DFT results

With AK13, we obtain for In6AlP4As3 [R3m] a theoretical bandgap of 1.37 eV.
Calculations on monoclinic K2PtSeS [C2/c] with HISS yield a theoretical bandgap of 2.71 eV.
With LDA, we obtain for cubic BeZn3S4 [P-43m] (-0.8% uniaxial strain along [001]) a softest optical mode frequency at q = 0 (negative if unstable) of 95.81 cm^-1, an average ε_∞ of 5.990, a n_∞ (orientational average) of 2.447 and an optical birefringence (extraordinary minus ordinary) of -0.009.
With BLYP, we obtain for cubic VCu3 [Fm-3m] a theoretical bandgap of 0.00 eV.
With r2SCAN, we obtain for orthorhombic Ta2FeCoNi4 [Cmmm] an E_form of -0.19 eV per atom.
With HSE06, we obtain for tetragonal MgCu2SnTe4 [I-42m] a theoretical direct band gap of 0.914 eV.
Calculations on Ca6AgAuAl4 [I4/mmm] with PBEsol yield an E_form of -0.31 eV per atom.
With PBEsol, we obtain for trigonal TaNbSi2C4 [P3m1] (-3% biaxial strain in the (10-10) plane) a cell volume per atom of 11.7 A^3/atom.
With HSE06, we obtain for hexagonal Zr2N2Se [P6_3/mmc] (at 4 GPa) a relative volume change of -2.312 %.
With PET-OMat-S+D3(BJ) (machine-learned potential), we obtain for IrPTe [Pmn21] (remark: without LO-TO splitting) a highest Γ-point phonon frequency of 418 cm^-1.
Calculations on hexagonal SrHgSn [P6_3mc] with r2SCAN yield a lattice parameter a of 4.929 angstrom, a lattice constant c of 8.357 angstrom, a density ρ of 7.685 g/cc and an average distance from each atom to its closest neighbor of 3.053 angstrom.
With HSE06+BSE, we obtain for tetragonal HfTiGe2O8 [I-4] (at 8 GPa) a binding energy of the lowest Q = 0 exciton of 0.633 eV, a lowest bright exciton energy of 3.798 eV and a n(589 nm) with excitonic effects of 2.298.
Calculations on orthorhombic HfCoZnIn [Imm2] with r2SCAN yield a cell volume per atom of 15.9 A^3/atom.
Calculations on trigonal Hf2SnS6 [P-3m1] (at 1.5 GPa) with HSE06+D3 yield a theoretical direct band gap of 2.532 eV.
Calculations on monoclinic Li6YLuSb4 [C2/m] with PBEsol yield an E_form of -0.83 eV per atom.
With vdW-DF-cx, we obtain for Cd5SnS5Te [P3m1] a theoretical bandgap of 0.00 eV.
With HSE06+D3, we obtain for orthorhombic LuScTe2BrCl [Pmm2] a lattice parameter a of 4.010 angstrom, a b of 5.904 angstrom, a lattice constant c of 8.095 angstrom, a density ρ of 5.116 g/cc, an average distance from each atom to its closest neighbor of 2.745 angstrom and a d_min(Lu–first shell) of 2.753 angstrom.
Calculations on ZrTiSi [Fmmm] with SOGGA yield an E_form of -0.80 eV per atom.
With PET-OMat-S (machine-learned potential), we obtain for Mg4IrPtIn2 [P-6m2] an E_form of -0.44 eV per atom.
With PET-OMAD-S (machine-learned potential), we obtain for rhombohedral YLiSTe [R-3m] a modulus of rigidity (Hill average) of 19.23 GPa, a Young's modulus E in the Hill approximation of 50.87 GPa, an elastic stiffness constant C11 of 71.07 GPa, an elastic stiffness constant C12 of 42.13 GPa, an elastic stiffness constant C13 of 32.67 GPa and an elastic stiffness constant C33 of 72.97 GPa.
Calculations on monoclinic Sn2Si8GeC [Cm] with HSE06 yield a bulk modulus B of 92 GPa.
Calculations on rhombohedral KRhSe2 [R-3m] (on the lattice of RbRhSe2) with GW (G0W0 from HSE06) yield a theoretical bandgap of 1.85 eV.
Calculations on orthorhombic HgInNO [Pmc2_1] with r2SCAN yield a density ρ of 8.593 g/cc, an average distance from each atom to its closest neighbor of 2.142 angstrom, a lattice parameter a of 3.759 angstrom, a lattice constant c of 5.829 angstrom and a Hg-site bond length averaged over the 4 nearest neighbours of 2.314 angstrom.
With r2SCAN, we obtain for cubic MgZnIn4O8 [F-43m] (-2.25% uniaxial strain along [111]) an E_strained − E_unstrained of 3.951 meV atom⁻¹ and an axial stress under uniaxial loading (tensile positive) of -4.351 GPa.